crystal, case, functional, remark, result
the Σ5 (001) twist grain boundary in rock-salt ZrN, -, r2SCAN meta-GGA, not checked against measurements; the cut leaves faces that lie above the crystal's plain ones, work of separation per unit area 1.56 J m-2
sapphire (Al₂O₃), "Zr at the Al position (ZrAl), charge -1, spin 1, about C3 symmetry, nucleus: O with 4 Al at 1.84 to 2.00 Å, 3.2 Å from the atom with the most spin, mean of 3 alike", r2SCAN on HSE06 geometries, -, ¹⁷O quadrupolar coupling constant CQ 2.11 MHz; N↑ − N↓ in the atom's Voronoi cell 0.022 electrons
*N₂H₄ → *NH₂NH + *H over Mo(321), -, harmonic transition-state theory on optB88-vdW//rev-vdW-DF2, the same calculation in rev-vdW-DF2 missed its lab check on barriers, "200 °C forward rate constant, log10(k/s⁻¹) 7.7; 300 °C forward rate constant, log10(k/s⁻¹) 8.6; 400 °C forward rate constant, log10(k/s⁻¹) 9.2; log10 of the reverse rate constant in s⁻¹ at 300 °C, per site at unit coverages -2.1; common logarithm of the reaction probability per molecule striking the surface from the gas at 300 °C 0.0"
Sb_5 cluster adsorbed on Ta(110), "lowest-energy structure found, unreacted with the surface", RPBE, the same calculation in r2SCAN+rVV10 missed its lab check, "−E_form per atom of the adsorbed cluster, relative to isolated adatoms (positive = stable) -0.02 eV; dissociation energy for loss of one atom as an isolated adatom 0.03 eV; per-atom atomization energy of the supported cluster, to free atoms and the bare surface 3.98 eV; energy required to break up into separate 3- and 2-atom clusters on the surface 0.02 eV"
HfF4(100), "reaction Hf(hfac)2* + F* + Hhfac(g) → Hf(hfac)3* + HF(g) at a top Hf atom (originally bonded to 6 F), 1.52 nm² cell", rev-vdW-DF2//r2SCAN+rVV10, not checked against measurements; a state may be metastable; crowded by its periodic images, energy change on ligand uptake 0.83 eV
4H-SiC, "Co at the Si position (CoSi), substitutional site 2b, coordination number 4 with C ligands, mean bond length at the site 1.89 Å", r2SCAN with HSE06 band edges, this method missed its lab check, most positive stable charge state 1 e; q_min (lowest stable charge state) -2 e
gas-phase reaction Ni(iPrCp)2 → Ni(iPrCp) + iPrCp, -, PBE0-D3(BJ), -, "shortest Ni–C bond distance to the departing ligand in the reactant 2.171 Å; longest Ni-C bond length to the leaving ligand in the reactant 2.187 Å; total Wiberg-Mayer bond order to the leaving ligand 0.89; q_Bader(leaving ligand) in the reactant -0.42 e; bond snapping energy (electronic, unrelaxed fragments) 385 kJ mol⁻¹"
the reaction Ni(tmeda)Cl2* → Ni(CH3N(CH2)CH2CH2N(CH3)CH3)Cl2* + H* on Al/Ni-terminated NiAl(110) precovered with 12.2 Al per nm², "1.64 nm² cell, tmeda: tetramethylethylenediamine", optB88-vdW//rev-vdW-DF2, "the same calculation in rev-vdW-DF2 missed its lab check on clean surfaces' barriers; only an estimate, as no saddle converged", "Ea,app (from the gas-phase reactant) -1.39 eV"